{"formula": "an isolated pair of neutral Y and Cs atoms", "case": "lowest electronic state found, relative to the separate atoms", "xc": "scalar-relativistic PBE0", "remark": "not checked against measurements", "interaction energy (2.4 Å apart) [eV]": 1.936, "interaction energy (2.6 Å apart) [eV]": 0.806, "interaction energy (2.8 Å apart) [eV]": 0.221, "interaction energy (3 Å apart) [eV]": -0.100, "interaction energy (3.25 Å apart) [eV]": -0.298}
{"formula": "isolated system of one neutral gold atom and one neutral mercury atom", "case": "lowest state found, referenced to the free atoms", "xc": "scalar-relativistic Hartree-Fock", "remark": "not checked against measurements", "interaction energy (1.6 Å apart) [eV]": 31.72, "interaction energy (1.8 Å apart) [eV]": 13.31, "interaction energy (2 Å apart) [eV]": 5.283, "interaction energy (2.2 Å apart) [eV]": 1.900, "interaction energy (2.4 Å apart) [eV]": 0.563, "interaction energy (2.6 Å apart) [eV]": 0.098}
{"formula": "isolated system of one neutral aluminum atom and one neutral germanium atom", "case": "lowest state found, referenced to the free atoms", "xc": "scalar-relativistic LDA", "remark": "not checked against measurements", "interaction energy (0.5 Å apart) [eV]": 822.2, "interaction energy (0.6 Å apart) [eV]": 479.9, "interaction energy (0.7 Å apart) [eV]": 277.7, "interaction energy (0.8 Å apart) [eV]": 163.2, "interaction energy (0.9 Å apart) [eV]": 99.91, "interaction energy (1 Å apart) [eV]": 63.86}
{"formula": "an isolated pair of neutral Ne and Re atoms", "case": "lowest electronic state found, relative to the separate atoms", "xc": "scalar-relativistic PBE0", "remark": "not checked against measurements", "interaction energy (0.6 Å apart) [eV]": 595.9, "interaction energy (0.7 Å apart) [eV]": 336.4, "interaction energy (0.8 Å apart) [eV]": 199.9}
{"formula": "isolated system of one neutral beryllium atom and one neutral chromium atom", "case": "lowest state found, referenced to the free atoms", "xc": "scalar-relativistic PBE0", "remark": "not checked against measurements", "interaction energy (1.3 Å apart) [eV]": 6.753, "interaction energy (1.4 Å apart) [eV]": 4.818, "interaction energy (1.5 Å apart) [eV]": 3.440, "interaction energy (1.6 Å apart) [eV]": 2.439, "interaction energy (1.8 Å apart) [eV]": 0.697, "interaction energy (2 Å apart) [eV]": -0.239}
{"formula": "isolated system of one neutral chlorine atom and one neutral iridium atom", "case": "lowest state found, referenced to the free atoms", "xc": "scalar-relativistic ωB97M-V", "remark": "not checked against measurements", "interaction energy (0.7 Å apart) [eV]": 585.4, "interaction energy (0.8 Å apart) [eV]": 353.2, "interaction energy (0.9 Å apart) [eV]": 214.4}
{"formula": "isolated system of one neutral oxygen atom and one neutral bismuth atom", "case": "lowest state found, referenced to the free atoms", "xc": "scalar-relativistic PBE0", "remark": "not checked against measurements; lacks spin-orbit coupling, which matters here", "interaction energy (0.9 Å apart) [eV]": 133.0, "interaction energy (1 Å apart) [eV]": 83.31, "interaction energy (1.1 Å apart) [eV]": 51.26, "interaction energy (1.2 Å apart) [eV]": 29.75, "interaction energy (1.3 Å apart) [eV]": 16.01, "interaction energy (1.4 Å apart) [eV]": 7.421}
{"formula": "isolated system of one neutral titanium atom and one neutral lead atom", "case": "lowest state found, referenced to the free atoms", "xc": "scalar-relativistic Hartree-Fock", "remark": "not checked against measurements", "interaction energy (0.7 Å apart) [eV]": 777.4, "interaction energy (0.8 Å apart) [eV]": 470.5, "interaction energy (0.9 Å apart) [eV]": 298.8}